Calculated properties

When Ti3Pt5 on InAlAs2(110) is calculated with DFT (r2SCAN), the specific interface energy γ_i is 0.80 J/m2.

When F in an interstitial site at the interface between PtSi(110) and the Si0.5Ge0.5(111) substrate (1.25 x 10^14 cm^-2) is calculated with hybrid DFT (HSE06) (remark: another sort of site lies lower; the Fermi level reaches a band edge; a lone dopant may differ; an idealized interface; the same calculation in r2SCAN failed its lab check), the ΔSBH for electrons (doped − undoped) is -0.01 eV.

When MnAl(001) on AlAs(100) is calculated with r2SCAN+rVV10 with HSE06 band edges (remark: this method failed a lab check: a barrier's change between two metals on one substrate), the n-type SBH is 1.08 eV and the p-type SBH is 0.90 eV.

We ran r2SCAN with HSE06 band edges on crystalline HfWC2 on amorphous ZrO2 with 2 O/nm² between them (remark: a learned potential made the glass; doubtful) and found that its p-type SBH is 3.36 eV.